Calculated properties

When wurtzite CdS (10$\bar{1}$0) (3.6 Å film) is calculated with r2SCAN meta-GGA, the surface energy is 0.34 J/m2.

We ran DFT (PBEsol) on tetragonal HfTiAg (100) (I4mm) (6.1 Å film) and found that its surface energy is 1.95 J/m2.